Task: estimate the vdW-DF-cx result for the (110) surface of Cd2SSe [I-42d] (4.2 Å film).
Answer: calculated min. direct gap 2.264 eV

Q: What does HSE12 give for the CsGaBr4 (100) surface [Pnma, no. 62] (thickness t = 18.2 Å)?
A: The calculated min. direct gap is 5.109 eV.

Q: What does TM give for the Lu2O2Se (11-20) surface [P-3m1, no. 164] (thickness t = 7.4 Å)?
A: The calculated min. direct gap is 1.951 eV.

Q: What does HISS give for the (110) surface of RbHgF2Br [P21/m] (11.7 Å film)?
A: The calculated min. direct gap is 4.539 eV.

Q: What does GGA-PBEsol give for the ordered Al0.5Ga0.5N (11-20) surface [P3m1, no. 156] (thickness t = 4.7 Å)?
A: The calculated min. direct gap is 1.605 eV.

Task: estimate the HSE12s result for Bi2Te2Se [P2_1/m, no. 11].
Answer: calculated min. direct gap 0.878 eV
Experiment gives Bi2Te2Se (R-3m) a band gap of 0.3 eV.

Q: What does r²SCAN give for the RuSe2 (001) surface [Pa-3, no. 205] (thickness t = 6.0 Å)?
A: The calculated min. direct gap is 0.773 eV.

Q: What does HISS give for the (110) surface of Rb2CaBr4 [C2/m] (8.2 Å film)?
A: The calculated min. direct gap is 5.781 eV.

Q: What does HSE06+D3 give for an atomically thin sheet of Sb2S2Te [R-3m, no. 166] (2-layer)?
A: The calculated min. direct gap is 1.512 eV.

Q: What does HISS+SOC give for HfPt4S4Se6 [Cm, no. 8]?
A: The calculated min. direct gap is 1.554 eV and the hole effective mass (harmonic mean over directions) is 0.613 mₑ.

Task: estimate the HSE result for the KZnP (11-20) surface [P6_3/mmc, no. 194] (thickness t = 4.0 Å).
Answer: calculated min. direct gap 1.902 eV

Task: estimate the MS0 result for ordered Mg0.2Cd0.2Zn0.6Te [Imm2, no. 44].
Answer: calculated min. direct gap 1.506 eV

Task: estimate the TASK result for the Ga2AlP2Sb (010) surface [Cm, no. 8] (thickness t = 6.0 Å).
Answer: calculated min. direct gap 1.089 eV

Q: What does rev-vdW-DF2 give for YZnPS [R-3m]?
A: The calculated min. direct gap is 0.928 eV.

Q: What does HISS give for the Zr2N2O (100) surface [I4/mmm, no. 139] (thickness t = 10.0 Å)?
A: The calculated min. direct gap is 4.189 eV.

Q: What does GGA-PBEsol give for a (010)-oriented slab of ordered Cd0.8Zn0.2S (around 10 Å thick, {110} surface in the parent cubic setting)?
A: The calculated min. direct gap is 1.641 eV.

Q: What does HSEsol give for the CsAsH (010) surface [C2/m, no. 12] (thickness t = 14.1 Å)?
A: The calculated min. direct gap is 0.804 eV.

Q: What does HSEsol give for Cd2HgS2Se [Imm2, no. 44]?
A: The calculated min. direct gap is 1.036 eV.

Q: What does HSE give for the (010) surface of Ge2SeTe [Cm] (4.0 Å film)?
A: The calculated min. direct gap is 1.595 eV.

Q: What does LDA give for the (001) surface of Sr2ZnO3 [C2/c] (17.7 Å film)?
A: The calculated min. direct gap is 2.180 eV.

Q: What does HSEsol give for beta-UCdO4?
A: The calculated min. direct gap is 3.973 eV.

Task: estimate the TASK result for TiRuIrAl [F-43m, no. 216].
Answer: calculated min. direct gap 0.554 eV

Q: What does HSE give for Cu2MoSe4 [P-42m, no. 111]?
A: The calculated min. direct gap is 1.828 eV.

Task: estimate the HSE result for the (100) surface of BeZn4Se3Te2 [Imm2] (6.1 Å film).
Answer: calculated min. direct gap 2.530 eV

Q: What does HSE give for the In2Al2NP3 (11-20) surface [P3m1, no. 156] (thickness t = 7.7 Å)?
A: The calculated min. direct gap is 1.933 eV.

Q: What does HISS+SOC give for the Pb3Zn2S2Te3 (010) surface [Cm, no. 8] (thickness t = 4.1 Å)?
A: The calculated min. direct gap is 1.927 eV.

Task: estimate the HSE result for BaAlSnH [P3m1, no. 156].
Answer: calculated min. direct gap 1.638 eV and hole effective mass (harmonic mean over directions) 0.216 mₑ

Q: What does HSE12 give for the (11-20) surface of AlB3N4 [R3m] (4.0 Å film)?
A: The calculated min. direct gap is 2.569 eV.

Q: What does PBEsol+D3(BJ) give for the Cu2GeSe3 (110) surface [Cmc2_1, no. 36] (thickness t = 11.7 Å)?
A: The calculated min. direct gap is 0.576 eV.
Experiment gives bulk Cu2GeSe3 (Imm2) a band gap of 0.8 eV.

Q: What does HISS+SOC give for the RbTlO (010) surface [C2/m, no. 12] (thickness t = 11.0 Å)?
A: The calculated min. direct gap is 2.172 eV.

Task: estimate the HSEsol result for the Cu2SnS3 (110) surface [Cmc2_1, no. 36] (thickness t = 11.4 Å).
Answer: calculated min. direct gap 1.182 eV

Q: What does HSE12 give for the (11-20) surface of Pb4CdSTe4 [R-3m] (8.8 Å film)?
A: The calculated min. direct gap is 1.928 eV.